r2SCAN meta-GGA predicts that orthorhombic Ti₂GeSi₃ (Amm2, no. 38) has a shear modulus of 105 GPa and a tensile modulus of 248 GPa. r2SCAN meta-GGA predicts that monoclinic Cu₂MnTe₃ (P2₁/m, no. 11) has a shear modulus of 11 GPa and a tensile modulus of 28 GPa. r2SCAN meta-GGA predicts that monoclinic ScTi₅N₄ (C2/m, no. 12) has a shear modulus of 134 GPa and a tensile modulus of 330 GPa. r2SCAN meta-GGA predicts that monoclinic La₂Pd₂Al (C2/c, no. 15) has a shear modulus of 25 GPa and a tensile modulus of 69 GPa. r2SCAN meta-GGA gives PrAl3(BO3)4 (R32) a shear modulus of 86 GPa and a tensile modulus of 226 GPa. r2SCAN meta-GGA gives tetragonal LaNi₄Zn₈ (I4/mmm, no. 139) a shear modulus of 37 GPa and a tensile modulus of 99 GPa. r2SCAN meta-GGA gives orthorhombic Mn₃NiP₂ (Pmc2₁, no. 26) a shear modulus of 68 GPa and a tensile modulus of 167 GPa. r2SCAN meta-GGA gives YZrSn (P4/nmm) a shear modulus of 38 GPa and a tensile modulus of 99 GPa. r2SCAN meta-GGA predicts that orthorhombic ZrNiSi (Pnma, no. 62) has a shear modulus of 108 GPa and a tensile modulus of 267 GPa. r2SCAN meta-GGA predicts that α-Zn2V2O7 (C2/c) has a shear modulus of 32 GPa and a tensile modulus of 81 GPa. r2SCAN meta-GGA predicts that orthorhombic Np₂Ni₃Si₅ (Ibam, no. 72) has a shear modulus of 84 GPa and a tensile modulus of 210 GPa. r2SCAN+rVV10 predicts that double perovskite Ca₃TeO₆ has a shear modulus of 70 GPa and a tensile modulus of 179 GPa. r2SCAN meta-GGA gives orthorhombic ScTi₂O₅ (Cmcm, no. 63) a shear modulus of 73 GPa and a tensile modulus of 192 GPa. DFT (PBEsol) gives ScTiAs (P4/nmm) a shear modulus of 66 GPa and a tensile modulus of 166 GPa. r2SCAN+rVV10 gives rhombohedral SrGeF₆ (R-3, no. 148) a shear modulus of 11 GPa and a tensile modulus of 29 GPa. r2SCAN meta-GGA predicts that half-Heusler MnPtSn (F-43m) has a shear modulus of 31 GPa and a tensile modulus of 84 GPa. r2SCAN+rVV10 predicts that Ba4BiAsO (I4mm) has a shear modulus of 20 GPa and a tensile modulus of 51 GPa. r2SCAN meta-GGA predicts that orthorhombic Zr₅Cu₆ (Cmmm, no. 65) has a shear modulus of 31 GPa and a tensile modulus of 85 GPa. r2SCAN meta-GGA gives Sr4Pd5Zn3 (Pm) a shear modulus of 23 GPa and a tensile modulus of 62 GPa. r2SCAN meta-GGA gives rhombohedral MoAl₅ (R-3c, no. 167) a shear modulus of 100 GPa and a tensile modulus of 239 GPa. r2SCAN+rVV10 gives cubic Ti₃Zn₂O (P4₁32, no. 213) a shear modulus of 104 GPa and a tensile modulus of 255 GPa. r2SCAN meta-GGA predicts that AcOF (F-43m) has a shear modulus of 50 GPa and a tensile modulus of 132 GPa. r2SCAN meta-GGA predicts that Be2SnGeAs4 (I-4) has a shear modulus of 51 GPa and a tensile modulus of 125 GPa. r2SCAN meta-GGA gives K4Si23 (Pm-3n) a shear modulus of 60 GPa and a tensile modulus of 144 GPa. r2SCAN meta-GGA predicts that trigonal SrSnTeO₆ (P312, no. 149) has a shear modulus of 48 GPa and a tensile modulus of 124 GPa. r2SCAN meta-GGA gives orthorhombic Y₂Ni₃ (Cmce, no. 64) a shear modulus of 27 GPa and a tensile modulus of 76 GPa. r2SCAN meta-GGA predicts that Er2ZnGe3 (Fmmm) has a shear modulus of 16 GPa and a tensile modulus of 44 GPa. DFT (PBEsol) predicts that cementite-type Pd₃P has a shear modulus of 39 GPa and a tensile modulus of 110 GPa. r2SCAN+rVV10 gives trigonal Cs₃LaSb₂O₆ (P-3m1, no. 164) a shear modulus of 22 GPa and a tensile modulus of 55 GPa. r2SCAN meta-GGA gives monoclinic LiTi₃O₆ (C2/m, no. 12) a shear modulus of 83 GPa and a tensile modulus of 213 GPa. r2SCAN meta-GGA gives Fe3Ni4H (I4/mmm) a shear modulus of 97 GPa and a tensile modulus of 251 GPa. r2SCAN meta-GGA predicts that monoclinic Lu₂UO₆ (P2/c, no. 13) has a shear modulus of 76 GPa and a tensile modulus of 198 GPa.